compound, symmetry, functional, mass density [g/cm3], mean nearest-neighbour distance [angstrom], unit-cell parameter a [angstrom], b-axis length [angstrom], length of lattice vector c [angstrom], Te-site bond length averaged over the 6 nearest neighbours [angstrom]
Sr3PbTe4, No. 47, r2SCAN meta-GGA, 5.482, 3.322, 4.715, 6.671, 9.441, 3.336